We ran PBEsol on r2SCAN geometries on slip by 1/2[1-10] on (111) in CoSi2 in Fm-3m (between atomic planes 1.53 Å apart) (remark: not checked against measurements) and found that its unstable stacking energy, atoms relaxed only perpendicular to the fault plane is 1857 mJ/m².
When the gas-phase dissociation Ta(NEtMe) → Ta + NEtMe is calculated with CCSD(T)//ωB97X-D3(BJ) (remark: not checked against measurements; an atom's spin-orbit lowering may be too small), the ΔE_diss(0 K) is 3.54 eV.
When interstitial hydrogen in low-density amorphous InGaZnO4 (5.24 g/cm³) (mean over sites, E_F = E_CBM, vs. ½H2) is calculated with HISS (remark: a learned potential made the glass; not checked against measurements), the E_f (q = +1) is -0.32 eV and the defect formation energy ΔE_f(q = -1) with q = -1 limited to hydride geometries is 0.54 eV.
We ran LAK on r2SCAN geometries on ZnO (P63mc) at a doping level of 1.2×10²¹ cm⁻³ (2.78% substitution of O by F) (periodic dopants in the neutral charge state, lattice vectors of the r2SCAN-relaxed undoped host, spin-orbit effects omitted) (remark: the same calculation in HSE06 missed its lab check) and found that its Burstein–Moss shift of the undoped host at the same electron concentration in the rigid-band approximation is 1.319 eV, its optical effective mass of the undoped host in the rigid-band approximation at the same electron concentration is 0.469 m_e and its unscreened Drude plasma frequency of the pure host with equivalent rigid-band electron doping is 1.86 eV.
When O at the coincidence interface of Ru(0001) with O-terminated α-quartz SiO2(0001) (solute substitution for Ru at a distance of 1.7 Å from the interface plane, one solute per 0.82 nm², 13:4 surface-cell coincidence, 13.9° rotation, strain on SiO2 -0.9% and -0.9%) is calculated with r2SCAN meta-GGA (remark: not checked against measurements; an idealized interface, with no sites tried inside the SiO2), the segregation energy relative to an interstitial site in bulk Ru (negative = favorable segregation) is -2.21 eV.
We ran r2SCAN+rVV10 on the reaction Hf(NEtMe)4 → Hf(NEtMe)3* + NEtMe* (dissociative adsorption) on bare Al2O3(0001) (α phase) (periodic surface cell, 1.37 nm²) (remark: the saddle may be that of another motion) and found that its Bader net atomic charge on the reacting O atom, transition state is -1.66 e, its Bader net atomic charge on the reacting Al atom, transition state is 2.56 e, its Bader net atomic charge on the reacting Hf atom, transition state is 2.56 e and its Bader net atomic charge on the reacting N atom, transition state is -1.42 e.
We ran ωB97M-V/C-PCM//B3LYP-D4 on the cleavage of the Ge–Ge bond in the Ge cluster model GeF3-GeH3 by aqueous HF2⁻ (associative attack at 1 molar etchant, with 3 more water molecules included explicitly) (remark: this method missed its lab check) and found that its free energy of the pre-reaction complex with respect to the isolated reactants at 25 °C is 37.3 kJ mol⁻¹, its G(first intermediate, adduct) − G(separated reactants) at 25 °C is -9.4 kJ mol⁻¹, its ΔG_TS2 (Ge-F bond forming + H transfer, T = 25 °C, relative to the free reactants) is 0.1 kJ mol⁻¹, its Gibbs free energy of the second intermediate (adduct) relative to the separated reactants at 25 °C is 1.5 kJ mol⁻¹, its Gibbs energy of the third transition state relative to the separated reactants (Ge-Ge breaks, 25 °C) is 117.6 kJ/mol and its ΔG(INT3) vs. separated reactants (bond broken, new group on the center, 25 °C) is 100.9 kJ mol⁻¹.
We ran harmonic transition-state theory on rev-vdW-DF2 on the decomposition of SiHI* into SiH* and I* over the Mo/Si-terminated (110) facet of MoSi2 in its tetragonal phase (remark: this method missed its lab check on barriers; the saddle is mainly another motion than the bond's breaking) and found that its lg(k_fwd/s⁻¹) at 200 °C is 10.4, its lg(k_fwd/s⁻¹) at 300 °C is 10.7, its lg(k_fwd/s⁻¹) at 400 °C is 10.9 and its log10 of the reverse reaction rate per site in s⁻¹ at unit coverages and 300 °C is 6.7.
When a C atom (in C2H5; bonded to 2 H and C, and to 3 W of the surface) of reacted EtI (split into C2H5 (on W) and I (on W)) on bare W(110) (coverage 0.88 per nm²) is calculated with r2SCAN ΔSCF on r2SCAN+rVV10 geometries (remark: its lab check passed, but had no case like this; other products may be lower), the binding energy of the C 1s photoemission line (zero at the Fermi level, calibrated using one measured line) is 284.96 eV.
We ran RPBE//rev-vdW-DF2 on the reaction CpH* → (Cp)* + H* on Al-terminated RuAl(100) (remark: not checked against measurements) and found that its reaction energy relative to isolated adsorbed species, without coadsorbate interactions is -0.07 eV.
When gaseous MoMeF2⁻ (quintet, anion of: difluoro(methyl)molybdenum) is calculated with ωB97X-D3(BJ), the Hirshfeld partial charge on molybdenum is 0.28 e, the total Hirshfeld charge of the methyl group is -0.38 e, the Hirshfeld charge q(F) per atom is -0.45 e, the Hirshfeld spin population ρ_spin(Mo) is 3.66, the Hirshfeld spin population on CH₃ is 0.12 and the lowest Hirshfeld atomic spin density among the F atoms is 0.10.
We ran B2GP-PLYP-D3(BJ)//ωB97X-D3(BJ) on the gas-phase ion-pair formation e⁻ + SiH2(OEt)2 → SiH2(OEt)⁻ + OEt⁺ (rearranged) + e⁻ (remark: not checked against measurements) and found that its thermochemical threshold E_th(0 K) is 10.11 eV.
We ran ωB97M-V/SMD//B3LYP-D4 on the transition state in the aqueous oxidation of the Si-Si bond of SiH(SiH3)(OH)-SiH3 (a cluster model of silicon) by H2O2 (3 further explicit waters, etchant at 1 mol/L, one-step oxidation; at this point: 2 Si-O bonds form, Si-Si breaks, O-O breaks and 2 H transfers) and found that its bond order (Wiberg) of the Si–Si linkage to the departing fragment is 0.70, its partial charge on the central Si from IAO population analysis is 0.86 e, its IAO charge on the leaving Si is 0.28 e and its WBI of the forming Si–O bond is 0.54.
When HCHO adsorbed on bare NiSi(010), in the setting Pnma, whose b is the shortest axis (coverage 0.89 per nm², intact) is calculated with RPBE (remark: not checked against measurements; the thin slab distorts; the surface is metastable, as it has a lower form), the adsorption energy (negative if bound) is -1.82 eV.
We ran HSE06-D3//r2SCAN+rVV10 on BuPO3H2 adsorbed on amorphous SiO2 with 4.1 OH per nm² (coverage 0.69 × 10¹⁴ cm⁻², molecular state) (remark: the same calculation in r2SCAN+rVV10 missed its lab check; one small patch, and a learned potential made the glass; the surface is metastable, as it has a lower form) and found that its adsorption energy (negative if bound) is -1.70 eV.
We ran r2SCAN+rVV10//rev-vdW-DF2 on SiF adlayer on Si-terminated NiSi2(111) (cell cross-section 1.15 nm^2) (remark: not checked against measurements; lies above a mixture of thinner and denser layers in rev-vdW-DF2) and found that its average formation energy per adsorbate at a coverage of 2.6 nm⁻², relative to gas-phase HF, SiH4 and H2 is -1.42 eV.
When the band of the Si-H stretch of SiH bonded to Ge (one mode per cell) at the reacting site after the step SiH3* → SiH* + H2(g) (at two bonded surface atoms (Ge-SiH3 and Ge-H)) on Si(110) covered with hydrogen except at the reacting site (supercell cross-section 1.3 nm²) is calculated with rev-vdW-DF2 (remark: the product may have lower forms), the harmonic wavenumber is 1938 cm-1.
When an O atom (bonded to 1 Ga and 2 Zn; to 2 Ga and 2 Zn without the defect; 3.09 Å from the defect) at interstitial H (charge -1; as H on metal; nearest metals Zn at 1.6 Å, Zn at 1.8 Å, Ga at 2.8 Å, Ga at 2.9 Å and Ga at 3.1 Å) in amorphous ternary oxide containing gallium and zinc in a mole ratio of 1 to 2 is calculated with LAK on r2SCAN geometries (remark: such values missed their lab check; a learned potential made the glass; usually not the lowest form at this charge), the ¹⁷O NMR quadrupolar coupling parameter C_Q is -3.17 MHz.
We ran rev-vdW-DF2 on the elementary step Ir(CH2CHCH2)3* + H* → Ir(CH2CHCH2)2* + CH3CHCH2* on Al/Ir-terminated IrAl(110) (remark: this method puts whole depositions too far uphill; a bond is so stretched that an adsorbate may be little more than its pieces) and found that its reaction energy relative to isolated adsorbed species, without coadsorbate interactions is -2.51 eV.
We ran LAK on r2SCAN geometries on an O atom (neighbours Ga at 1.90 Å (which has 4 O), Ga at 1.91 Å (4 O), Ga at 1.94 Å (3 O); 5.8 Å from the defect) at an O vacancy holding one H (charge 0; as H on metal; the missing O was bonded to 1 Ga and 3 Zn; nearest metals Zn at 2.0 Å, Zn at 2.0 Å, Ga at 2.0 Å, Zn at 2.1 Å and Zn at 3.6 Å) in amorphous ternary oxide containing gallium and zinc in a mole ratio of 1 to 1 (remark: a learned potential made the glass; this form is never the stable one in HSE06) and found that its atomic s spin population ρ_s in the PAW sphere is 0.008 electrons and its p component of the local spin magnetization in the PAW sphere is 0.041 electrons.
We ran ωB97X-D3(BJ) on the gas-phase abstraction Ru(EtCp)(dmpd) + H → Ru(cyclo[C(CH2CH2)CHCHCHCH])(dmpd) + H2 (dmpd: 2,4-dimethylpentadienyl) and found that its r(C–H) of the reacting bond in the first reactant is 1.10 Å, its C–H Mayer bond order in the first reactant (reacting bond) is 0.97, its atomic charge of Ru in the first reactant from Hirshfeld population analysis is 0.34 e and its Hirshfeld (stockholder) charge on the carbon atom at the site of reaction in the first reactant is -0.12 e.
When an O atom (bonded to 2 In and 2 Zn; 3.08 Å from the defect) at interstitial H (charge -1; as H on metal; nearest metals Zn at 1.6 Å, Zn at 2.0 Å, Zn at 2.5 Å, Zn at 2.7 Å and Zn at 3.1 Å) in amorphous oxide with a metal composition of In:Ga:Zn = 1:1:4 is calculated with HSE06 on r2SCAN geometries (remark: such values missed their lab check; a learned potential made the glass; usually not the lowest form at this charge), the ¹⁷O NMR quadrupolar coupling parameter C_Q is -3.46 MHz.
When an O atom (bonded to 2 Ga and 1 Zn at 1.83 to 1.94 Å) (the lower in coupling of 2 such) in amorphous oxide with a metal composition of In:Ga:Zn = 3:1:2 (non-defective cell, melt-quench realization 4) is calculated with LAK on r2SCAN geometries (remark: such values missed their lab check; a learned potential made the glass), the ¹⁷O NMR quadrupolar coupling parameter C_Q is 4.58 MHz.
We ran r2SCAN meta-GGA on InGaZnO4 (R3m) with [Hf_Ga] = 4.9×10²⁰ cm⁻³ (4% of all Ga sites) (crystalline, Ga and Zn in distinct layers, ordered neutral dopants, lattice constants fixed at pristine r2SCAN values, SOC neglected) (remark: the same calculation in HSE06 missed its lab check) and found that its Burstein–Moss shift of the undoped host at the same electron concentration in the rigid-band approximation is 0.794 eV, its optical effective mass of the undoped host in the rigid-band approximation at the same electron concentration is 0.354 m_e and its unscreened Drude plasma frequency of the pure host with equivalent rigid-band electron doping is 1.38 eV.
We ran LAK on LiCa2Si3 in Pnnm (after r2SCAN structural relaxation, unit cell with c < a < b) and found that its v_F (Fermi-surface average) is 5.88 ×10⁵ m/s.
When the reaction Cl(g) → Cl(surface) on Cl-covered Al(111) at a coverage of 10.9 Cl atoms/nm², starting from the clean surface (0.83 nm^2 surface supercell) is calculated with rev-vdW-DF2//r2SCAN+rVV10 (remark: r2SCAN+rVV10 missed its lab check; a rebuilt layer, which a real surface needn't reach), the mean energy of reaction for building up this coverage from zero is -3.62 eV.
We ran r2SCAN meta-GGA on an H atom (neighbours Zn at 1.86 Å (which has 3 O), In at 1.93 Å (5 O), In at 2.23 Å (5 O); nearest O at 2.35 and 2.56 Å) at an O vacancy holding one H (charge 0; as H on metal; the missing O was bonded to 2 In and 2 Zn; nearest metals Zn at 1.9 Å, In at 2.1 Å, In at 2.3 Å, Zn at 2.4 Å and Ga at 2.7 Å) in amorphous oxide with a metal composition of In:Ga:Zn = 2:1:2 (remark: not checked against measurements; a learned potential made the glass; it may ionize in a larger cell; this form is never the stable one in HSE06) and found that its isotropic hyperfine constant A_iso of ¹H is -3.1 MHz, its principal ¹H hyperfine coupling constant of least magnitude is -0.4 MHz, its intermediate-magnitude principal value of the ¹H hyperfine tensor is -4.2 MHz and its ¹H hyperfine coupling tensor principal component (largest in magnitude) is -4.8 MHz.
When the gas-phase reaction SiMe3(O2CH) → SiHMe3 + CO2 is calculated with transition-state theory on ωB97M-V//PBE0-D3(BJ) (remark: not checked against measurements), the log10 of the first-order rate coefficient at the high-pressure limit, in s⁻¹, at 200 °C is -13.3, the log10 of the first-order rate coefficient at the high-pressure limit, in s⁻¹, at 300 °C is -8.7 and the log10 of the first-order rate coefficient at the high-pressure limit, in s⁻¹, at 400 °C is -5.4.
When the gas-phase oxidative addition of SiH4 to CoCl2 to form CoH(SiH3)Cl2 is calculated with ωB97M-V//ωB97X-D3(BJ), the Eckart tunneling factor at the highest transition state (100 °C, sextet path) is 3.9, the Eckart tunneling factor at the highest transition state (200 °C, sextet path) is 2.2, the Eckart tunneling factor at the highest transition state (300 °C, sextet path) is 1.7 and the Eckart tunneling factor at the highest transition state (400 °C, sextet path) is 1.4.
We ran ωB97X-D3(BJ) on the gas-phase oxidative addition Pt(CH3)2(CO)2 + H2 → PtH2(CH3)2(CO)2 and found that its ΔS_r(T = 298 K, P = 1 bar) is -113.6 J/(mol K) and its ΔZPE of reaction is 19.6 kJ mol⁻¹.
We ran RPBE//rev-vdW-DF2 on the reaction Ta(N(CH3)2)5(g) + 2 SiHCl3(g) → TaSi2(s) + 5 HCN(g) + 1/2 H2(g) + 5 CH4(g) + 6 HCl(g) (remark: this method missed its lab check, putting depositions too far uphill) and found that its ZPE-uncorrected reaction energy (electronic energies only) is 7.50 eV, its free energy change of the reaction at 200 °C, 1 bar of each gas is -3.17 eV, its free energy change of the reaction at 300 °C, 1 bar of each gas is -5.12 eV and its free energy change of the reaction at 400 °C, 1 bar of each gas is -7.06 eV.
When Hacac adsorbed on Mo(110) (Hacac: acetylacetone (enol)) is calculated with optB88-vdW//rev-vdW-DF2 (remark: the same calculation in rev-vdW-DF2 missed its lab check on binding energies), the harmonic Gibbs free energy of adsorption at 10 Pa and 200 °C is -0.98 eV, the harmonic Gibbs free energy of adsorption at 10 Pa and 300 °C is -0.65 eV and the harmonic Gibbs free energy of adsorption at 10 Pa and 400 °C is -0.34 eV.